Computed values

| crystal | system | theory | remark | adsorption energy before reaction (negative if bound) [eV] | reaction energy (from the separated reactants to the product) [eV] |
|---|---|---|---|---|---|
| otherwise passivated Si(001)-(2×1):Cl surface | reaction PCl3(g) → PCl2* + Cl* (dissociative adsorption) at the two atoms of one dimer (bare Si and bare Si), 2.36 nm² cell | HSE06-D3(BJ)//r²SCAN+rVV10 with a ωB97M-V cluster correction | not checked against measurements | -0.88 | -2.90 |